First-principles data

α-Al₂O₃ (R3̄c), nearest-neighbor La_{Al}–Si_{Al} pair, charge +1, atom: O with 1 Si at 1.81 Å and 3 Al at 1.89 to 2.07 Å, 1.8 Å from the defect
functional: r²SCAN ΔSCF
remark: such values missed their lab check
O 1s binding energy shift with respect to the pristine bulk: 0.58 eV
initial-state O 1s binding-energy shift with respect to the pristine crystal: 0.73 eV
final-state contribution to the O 1s core-level shift relative to the perfect crystal: -0.15 eV

HfO₂/Si(001), O atom (bonded to 1 H at 0.96 Å and 2 Hf at 2.11 to 2.19 Å; bonded to the added H; 2.3 Å into the amorphous HfO2 from the interface) at an O vacancy with added 2 H (charge +2; 1.4 Å into the amorphous HfO2 from the interface) in a stack
functional: PBEsol ΔSCF on HSE06 geometries
remark: atoms' shifts narrowly missed their lab check; one small model of the interface; the passivant doesn't stay bonded at the defect
O 1s XPS peak shift toward higher binding energy from the average position inside the amorphous HfO₂ before the defect is introduced: 1.79 eV
initial-state (IS) core-level shift ΔE_IS of O 1s, with the mean binding energy inside the defect-free amorphous HfO₂ taken as zero: 1.30 eV
O 1s final-state shift, referenced to the mean peak position in the interior of the pristine amorphous HfO₂: 0.49 eV

o-phase Hf₀.₅Zr₀.₅O₂ with W(001) top and bottom electrodes, O atom (bonded to 2 W at 2.05 to 2.18 Å and 2 Hf at 2.14 to 2.21 Å; 3.9 Å from the defect's centre; 1.6 Å into the orthorhombic Hf0.5Zr0.5O2 from the electrode's outer plane that the polarization points towards) at F on O's site (2.1 Å into the orthorhombic Hf0.5Zr0.5O2 from the electrode's outer plane that the polarization points towards) in a stack
functional: r²SCAN ΔSCF
remark: atoms' shifts narrowly missed their lab check; one small model of the interface; the shift's zero is unsure by a few tenths of an eV
O 1s core-level binding-energy shift relative to the mean line 3 to 5.5 Å from the metal in the defect-free orthorhombic Hf₀.₅Zr₀.₅O₂: 0.04 eV

amorphous indium gallium zinc oxide with an atomic ratio of In:Ga:Zn = 3:2:1, O atom (of a hydroxyl; neighbours Zn at 2.04 Å (which has 5 O), Zn at 2.15 Å (3 O), In at 2.51 Å (6 O); H at 0.993 Å; 0.99 Å from the defect) at interstitial H (charge -1; as a hydroxyl; nearest metals Zn at 2.2 Å, Zn at 2.4 Å, Zn at 2.5 Å, In at 3.0 Å and In at 3.1 Å)
functional: r²SCAN ΔSCF
remark: a learned potential made the glass; the structure isn't a minimum in HSE06; it may ionize in a larger cell; metals trap two of the electrons, and in HSE06 such forms are almost never as stable as charge +1; without the cell's charged background, about 0.2 eV higher per unit of positive charge
O 1s core-level shift (CLS) from the mean O binding energy in the pristine film: 0.53 eV

amorphous gallium zinc oxide with an atomic Ga:Zn ratio of 1:1, O atom (neighbours Ga at 1.83 Å (which has 4 O), Ga at 1.84 Å (4 O), Ga at 1.93 Å (4 O); 3.35 Å from the defect) at an O vacancy holding one H (charge +1; as H on metal; the missing O was bonded to 1 Ga and 2 Zn; nearest metals Zn at 1.7 Å, Zn at 2.0 Å, Ga at 2.9 Å, Ga at 3.0 Å and Ga at 3.4 Å)
functional: HSE06 ΔSCF on r²SCAN geometries
remark: not checked against measurements; a learned potential made the glass; without the cell's charged background, about 0.2 eV higher per unit of positive charge
O 1s core-level shift (CLS) from the mean O binding energy in the pristine film: 0.62 eV

hydroxylated hexagonal La₂O₃(0001) (10.0 OH/nm²), surface O atom (bonded to 3 La, and to Al of the adsorbate; 0.3 Å below the adsorbate-free surface's top heavy atom) beside the adsorbed product of the step O-H* + AlCl3 → O-AlCl2* + HCl, surface coverage 0.83 nm⁻²
functional: r²SCAN ΔSCF on r²SCAN+rVV10 geometries
remark: its lab check passed, but had no case like this; one of several forms of this termination; the surface is metastable, as it has a lower form; the substrate's O line converged slowly; the product may have lower forms; a little less sure, as it converged slowly
ΔBE(O 1s) vs. the substrate peak: 0.82 eV
final-state contribution to the O 1s core-level shift relative to the substrate peak: 0.73 eV

amorphous indium gallium oxide with an atomic In:Ga ratio of 3:1, O atom (neighbours In at 2.08 Å (which has 5 O), In at 2.12 Å (5 O), In at 2.12 Å (5 O); 2.68 Å from the defect) at an O vacancy (charge +2; the missing O was bonded to 3 In; nearest metals In at 2.4 Å, In at 2.6 Å, In at 2.8 Å, In at 2.8 Å and Ga at 2.9 Å)
functional: r²SCAN ΔSCF
remark: not checked against measurements; a learned potential made the glass; without the cell's charged background, about 0.2 eV higher per unit of positive charge
O 1s core-level shift (CLS) from the mean O binding energy in the pristine film: 0.10 eV

amorphous In-Ga-Zn oxide (In:Ga:Zn = 1:2:1), O atom (neighbours Zn at 1.87 Å (which has 4 O), Ga at 1.90 Å (3 O), In at 2.04 Å (5 O); 3.27 Å from the defect) at an O vacancy (charge 0; the missing O was bonded to 2 Ga and 1 Zn; nearest metals Zn at 1.6 Å, Ga at 1.7 Å, Ga at 2.3 Å, Ga at 2.8 Å and Zn at 3.7 Å)
functional: HSE06 ΔSCF on r²SCAN geometries
remark: not checked against measurements; a learned potential made the glass
O 1s core-level shift (CLS) from the mean O binding energy in the pristine film: -0.24 eV

SiO₂/Si(110), O atom (bonded to 2 Si at 1.61 to 1.62 Å with an angle of 141°; 2.0 Å from the defect's centre; 1.8 Å into the amorphous SiO2 from the interface) at a Si dangling bond (backed by two O and one Si) with added F (charge 0; 1.7 Å into the amorphous SiO2 from the interface) in a stack
functional: HSE06 ΔSCF
remark: atoms' shifts narrowly missed their lab check; one small model of the interface
O 1s CLS vs. the same atom with the defect absent: 0.21 eV

bixbyite In₂O₃ (Ia3̄), nearest-neighbor Ge_{In}–Zn_{In} pair, charge 0, on the In site with 6 O at 2.18 Å and the In site with 6 O at 2.13 to 2.23 Å, atom: O with 1 Ge at 1.88 Å and 2 In at 2.15 to 2.21 Å, 1.9 Å from the defect
functional: HSE06 ΔSCF on r²SCAN geometries
remark: such values missed their lab check
O 1s binding energy shift with respect to the pristine bulk: -0.16 eV

amorphous In-Ga-Zn oxide (In:Ga:Zn = 10:1:1), O atom (neighbours Ga at 2.06 Å (which has 4 O), In at 2.18 Å (5 O), In at 2.18 Å (6 O), In at 2.21 Å (6 O); 3.72 Å from the defect) at an O vacancy holding one H (charge -1; as H on metal; the missing O was bonded to 4 In; nearest metals In at 2.0 Å, In at 2.5 Å, In at 2.5 Å, Ga at 2.7 Å and In at 3.2 Å)
functional: HSE06 ΔSCF on r²SCAN geometries
remark: not checked against measurements; a learned potential made the glass; it may ionize in a larger cell; metals trap two of the electrons, and in HSE06 such forms are almost never as stable as charge +1; includes a lasting rearrangement of the glass; without the cell's charged background, about 0.2 eV higher per unit of positive charge
O 1s core-level shift (CLS) from the mean O binding energy in the pristine film: 0.27 eV

amorphous HfO₂/amorphous InGaZn₄O₇ heterostructure, O atom (bonded to 1 H at 0.98 Å, 2 Zn at 1.96 to 2.05 Å and 1 Hf at 2.31 Å; bonded to the added H; 0.8 Å into the amorphous InGaZn4O7 from the interface) at an O vacancy with added 2 H (charge +4; 0.5 Å into the amorphous InGaZn4O7 from the interface) in a stack
functional: HSE06 ΔSCF
remark: atoms' shifts narrowly missed their lab check; one small model of the interface; includes a wider rearrangement of the stack; an unsure alignment; atoms move off their sites; the passivant doesn't stay bonded at the defect; the defect has rebonded away from its first site
O 1s XPS peak shift toward higher binding energy from the average position inside the amorphous InGaZn₄O₇ before the defect is introduced: 2.23 eV

amorphous indium gallium zinc oxide with an atomic ratio of In:Ga:Zn = 2:3:1, random atom, defect-free
functional: HSE06 ΔSCF on r²SCAN geometries
remark: not checked against measurements; a learned potential made the glass
ΔE_B(O 1s) relative to the O average in the defect-free film (mean of the 3 sites coordinated to 1 In, 1 Ga and 1 Zn): 0.09 eV
Zn 2p core-level shift (CLS) averaged over 16 sites and referenced to the mean Zn binding energy in the defect-free film: 0.11 eV
Zn 2p core-level binding energy shift relative to the Zn average in the defect-free film (minimum over 16 sites): -0.20 eV
Zn 2p core-level binding energy shift relative to the Zn average in the defect-free film (maximum over 16 sites): 0.42 eV
1σ spread of the Zn 2p core-level binding-energy shift over 16 sites: 0.17 eV
mean Zn 2p core-level binding-energy shift over the 12 sites bonded to 4 O (relative to the Zn mean in the defect-free film): 0.11 eV

amorphous gallium zinc oxide with an atomic Ga:Zn ratio of 5:1, O atom (neighbours Ga at 1.87 Å (which has 4 O), Ga at 1.88 Å (4 O), Ga at 1.91 Å (3 O); 2.73 Å from the defect) at interstitial H (charge -1; as H on metal; nearest metals Ga at 1.6 Å, Zn at 2.2 Å, Zn at 2.8 Å, Ga at 2.9 Å and Ga at 3.0 Å)
functional: LAK ΔSCF on r²SCAN geometries
remark: not checked against measurements; a learned potential made the glass; usually not the lowest form at this charge; without the cell's charged background, about 0.2 eV higher per unit of positive charge
O 1s core-level shift (CLS) from the mean O binding energy in the pristine film: 0.75 eV

amorphous Ga2O3, O atom (neighbours Ga at 1.85 Å (which has 4 O), Ga at 1.91 Å (3 O), Ga at 1.92 Å (4 O); 2.61 Å from the defect) at interstitial H (charge -1; as H on metal; nearest metals Ga at 1.5 Å, Ga at 2.2 Å, Ga at 2.7 Å, Ga at 2.8 Å and Ga at 2.9 Å)
functional: HSE06 ΔSCF on r²SCAN geometries
remark: not checked against measurements; a learned potential made the glass; usually not the lowest form at this charge; without the cell's charged background, about 0.2 eV higher per unit of positive charge
O 1s core-level shift (CLS) from the mean O binding energy in the pristine film: 0.00 eV

AlAs, nearest-neighbor Be_{Al}–O_{As} pair, charge 0, atom: O with 3 Al at 1.92 Å, part of the defect
functional: HSE06 ΔSCF on r²SCAN geometries
remark: such values missed their lab check; one k-point can split like atoms by about 0.3 eV
O 1s XPS chemical shift vs. O on the As site (q = +1): -0.28 eV

InGaZnO₄ (amorphous, low density, 5.53 g/cm³), hydroxyl's O at interstitial H (charge +1)
functional: r²SCAN ΔSCF
remark: a learned potential made the glass; without the cell's charged background, about 0.2 eV higher per unit of positive charge; some sites aren't minima in HSE06; some sites include a lasting rearrangement of the glass
O 1s core-level shift (CLS) averaged over 37 sites and referenced to the mean O binding energy in the defect-free film: 1.54 eV
O 1s core-level binding energy shift relative to the O average in the defect-free film (minimum over 37 sites): 0.62 eV
O 1s core-level binding energy shift relative to the O average in the defect-free film (maximum over 37 sites): 2.58 eV
mean O 1s binding-energy shift of the 7 sites coordinated by 1 Ga and 2 Zn, referenced to the mean for O in the defect-free film: 1.90 eV
mean O 1s core-level binding-energy shift over the 6 sites bonded to 2 In (relative to the O mean in the defect-free film): 1.27 eV

amorphous In-Ga oxide (In:Ga = 1:2), O atom (of a hydroxyl; neighbours Ga at 1.87 Å (which has 4 O), Ga at 1.96 Å (6 O); H at 0.976 Å; 0.98 Å from the defect) at interstitial H (charge +1; as a hydroxyl; nearest metals Ga at 2.4 Å, Ga at 2.5 Å, In at 3.0 Å, Ga at 3.2 Å and Ga at 3.3 Å)
functional: HSE06 ΔSCF on r²SCAN geometries
remark: a learned potential made the glass; includes a lasting rearrangement of the glass; without the cell's charged background, about 0.2 eV higher per unit of positive charge
O 1s core-level shift (CLS) from the mean O binding energy in the pristine film: 1.58 eV

amorphous indium gallium oxide with an atomic In:Ga ratio of 2:1, O atom (neighbours Ga at 1.88 Å (which has 4 O), In at 2.27 Å (5 O), In at 2.28 Å (6 O), In at 2.30 Å (6 O)), melt-quench model no. 5, without defects
functional: r²SCAN ΔSCF
remark: not checked against measurements; a learned potential made the glass
O 1s core-level shift (CLS) from the mean O binding energy in the pristine film: 0.48 eV

clean Pd(111), O atom (bonded to Mo, and to Pd of the surface) of intact adsorbed MoO2Cl2, surface coverage 0.95 nm⁻²
functional: PBEsol ΔSCF on r²SCAN+rVV10 geometries
remark: not checked against measurements; at best metastable, as a reacted form is lower
BE(O 1s) + Φ(adsorbate-free surface) − BE(O 1s, O bonded to Mo in MoO₂Cl₂ gas): -3.08 eV

HfO2/SiO2 on Si0.5Ge0.5(001) strained to Si, O atom (bonded to 2 Si at 1.67 to 1.69 Å and 1 Hf at 2.48 Å; 0.6 Å into the amorphous SiO2 from the SiO2/HfO2 interface nearest the channel's lower face) in a stack
functional: r²SCAN ΔSCF on HSE06 geometries
remark: atoms' shifts narrowly missed their lab check; one small model of the interface; the alloy is an ordered stand-in
O 1s core-level shift relative to the mean binding energy inside the amorphous SiO₂ on the channel's top face: 0.47 eV

amorphous Al₂O₃/amorphous In₃GaZn₂O₈ heterostructure, O atom (bonded to 1 Al at 1.86 Å and 2 In at 2.02 to 2.15 Å; 4.6 Å from the defect's centre; 0.6 Å into the amorphous In3GaZn2O8 from the interface) at an O vacancy (charge 0; 1.2 Å into the amorphous Al2O3 from the interface) in a stack
functional: PBEsol ΔSCF on HSE06 geometries
remark: atoms' shifts narrowly missed their lab check; one small model of the interface
O 1s XPS peak shift toward higher binding energy from the average position inside the amorphous In₃GaZn₂O₈ before the defect is introduced: -0.39 eV
initial-state (IS) core-level shift ΔE_IS of O 1s, with the mean binding energy inside the defect-free amorphous In₃GaZn₂O₈ taken as zero: -0.75 eV
O 1s final-state shift, referenced to the mean peak position in the interior of the pristine amorphous In₃GaZn₂O₈: 0.36 eV

SiO₂ (nitrided) on SiC (4H polytype, (112̄0) plane), O atom (bonded to 1 C at 1.41 Å and 1 Si at 1.64 Å with an angle of 133°; bonded to the added C; 0.3 Å into the amorphous SiO2 from the interface) at C on Si's site (charge 0; 0.9 Å into the 4H-SiC from the interface) in a stack
functional: HSE06 ΔSCF
remark: atoms' shifts narrowly missed their lab check; one small model of the interface
O 1s XPS peak shift toward higher binding energy from the average position inside the amorphous SiO₂ before the defect is introduced: -0.36 eV

amorphous Al₂O₃/amorphous InGa₃Zn₂O₈ heterostructure, O atom (bonded to 2 Ga at 1.85 to 1.89 Å and 1 Zn at 2.05 Å; 4.7 Å from the defect's centre; 1.0 Å into the amorphous InGa3Zn2O8 from the interface) at N on O's site with added H (charge 0; 1.0 Å into the amorphous InGa3Zn2O8 from the interface) in a stack
functional: PBEsol ΔSCF on HSE06 geometries
remark: atoms' shifts narrowly missed their lab check; one small model of the interface
O 1s XPS peak shift toward higher binding energy from the average position inside the amorphous InGa₃Zn₂O₈ before the defect is introduced: -0.15 eV
initial-state (IS) core-level shift ΔE_IS of O 1s, with the mean binding energy inside the defect-free amorphous InGa₃Zn₂O₈ taken as zero: -0.28 eV
O 1s final-state shift, referenced to the mean peak position in the interior of the pristine amorphous InGa₃Zn₂O₈: 0.13 eV

La-doped HfO₂/SiO₂ dielectric stack on the (001) surface of silicon, O atom (bonded to 1 B at 1.35 Å and 1 Si at 1.67 Å with an angle of 136°; bonded to the added B; 0.3 Å into the Si from the Si/SiO2 interface at the channel's lower face) at a Si dangling bond (backed by two Si and one O) with B in place of the Si (charge 0; 1.0 Å into the Si from the Si/SiO2 interface at the channel's lower face) in a stack
functional: HSE06 ΔSCF
remark: atoms' shifts narrowly missed their lab check; one small model of the interface; includes this model's interface dipole
ΔBE of O 1s (reference: mean line inside the a-SiO₂ on top of the channel, defect absent): -0.79 eV

amorphous indium zinc oxide with an atomic In:Zn ratio of 5:1, O atom (neighbours Zn at 1.92 Å (which has 4 O), In at 2.04 Å (4 O), In at 2.04 Å (5 O); 2.53 Å from the defect) at interstitial H (charge -1; as H on metal; nearest metals In at 1.9 Å, In at 2.0 Å, In at 2.9 Å, Zn at 3.1 Å and Zn at 3.4 Å)
functional: r²SCAN ΔSCF
remark: not checked against measurements; a learned potential made the glass; usually not the lowest form at this charge; without the cell's charged background, about 0.2 eV higher per unit of positive charge
O 1s core-level shift (CLS) from the mean O binding energy in the pristine film: -0.50 eV

amorphous indium zinc oxide with an atomic In:Zn ratio of 2:1, O atom (neighbours In at 2.07 Å (which has 5 O), In at 2.13 Å (5 O), In at 2.15 Å (6 O)), melt-quench model no. 3, without defects
functional: r²SCAN ΔSCF
remark: not checked against measurements; a learned potential made the glass
O 1s core-level shift (CLS) from the mean O binding energy in the pristine film: -0.25 eV

amorphous indium gallium oxide with an atomic In:Ga ratio of 1:5, O atom (neighbours Ga at 1.85 Å (which has 4 O), Ga at 1.88 Å (4 O), Ga at 1.97 Å (4 O); 2.48 Å from the defect) at an O vacancy (charge +2; the missing O was bonded to 4 Ga; nearest metals Ga at 2.1 Å, Ga at 2.3 Å, Ga at 2.4 Å, Ga at 2.7 Å and Ga at 3.1 Å)
functional: HSE06 ΔSCF on r²SCAN geometries
remark: not checked against measurements; a learned potential made the glass; includes a lasting rearrangement of the glass; without the cell's charged background, about 0.2 eV higher per unit of positive charge
O 1s core-level shift (CLS) from the mean O binding energy in the pristine film: 0.83 eV

monoclinic HfO2(010) between W(110) electrodes with 5.6 more O per nm², O atom (bonded to 1 W at 1.99 Å and 2 Hf at 2.09 to 2.14 Å; 2.2 Å from the defect's centre; 2.1 Å into the monoclinic HfO2(010) from the electrode's outer plane) at an O vacancy (1.8 Å into the monoclinic HfO2(010) from the electrode's outer plane) in a stack
functional: PBEsol ΔSCF on r²SCAN geometries
remark: atoms' shifts narrowly missed their lab check; one small model of the interface; the shift's zero is unsure by a few tenths of an eV
ΔBE(O 1s) vs. the defect-free m-HfO₂(010) mean at 3–5.5 Å from the metal: -0.58 eV
O 1s binding energy shift due to initial-state effects, taking as reference the mean line 3 to 5.5 Å from the metal in the defect-free monoclinic HfO₂(010) film: 0.03 eV
final-state relaxation contribution to the O 1s binding energy shift relative to the average for atoms 3 to 5.5 Å from the metal in pristine monoclinic HfO₂(010): -0.61 eV

amorphous indium gallium zinc oxide with an atomic ratio of In:Ga:Zn = 1:3:2, O atom (neighbours Ga at 1.81 Å (which has 4 O), Ga at 1.82 Å (4 O); 3.42 Å from the defect) at an O vacancy with one H 2.1 Å away (charge -1; as H on metal; the missing O was bonded to 1 In, 1 Ga and 1 Zn; the metals nearest to the vacant site are Zn at 1.5 Å, Ga at 1.6 Å, In at 2.4 Å, Ga at 3.1 Å and Zn at 3.3 Å)
functional: HSE06 ΔSCF on r²SCAN geometries
remark: not checked against measurements; a learned potential made the glass; the structure isn't a minimum in HSE06; metals trap two of the electrons, and in HSE06 such forms are almost never as stable as charge +1; without the cell's charged background, about 0.2 eV higher per unit of positive charge
O 1s core-level shift (CLS) from the mean O binding energy in the pristine film: -0.68 eV

HfZrO4 (Pc), C on O's site next to La on Zr's site, polar orthorhombic phase, Hf and Zr in alternate (001) planes, charge +1, on the O site with 2 Hf at 2.13 to 2.25 Å and 2 Zr at 2.13 to 2.26 Å, atom: O with 1 C at 1.52 Å, 2 Hf at 2.16 to 2.33 Å and 2 Zr at 2.32 to 2.80 Å, 1.5 Å from the defect
functional: HSE06 ΔSCF on r²SCAN geometries
remark: such values missed their lab check
O 1s core-level shift relative to the same site in the perfect crystal: 1.58 eV
O 1s BE shift referenced to the mean over O sites in the pristine host: 1.82 eV

Al₂O₃/Si(001), O atom (bonded to 3 Al at 1.82 to 2.11 Å; 4.7 Å from the defect's centre; 6.7 Å into the amorphous Al2O3 from the interface) at an O vacancy (charge +2; 3.8 Å into the amorphous Al2O3 from the interface) in a stack
functional: HSE06 ΔSCF
remark: atoms' shifts narrowly missed their lab check; one small model of the interface; includes a wider rearrangement of the stack; an unsure alignment
O 1s XPS peak shift toward higher binding energy from the average position inside the amorphous Al₂O₃ before the defect is introduced: 0.97 eV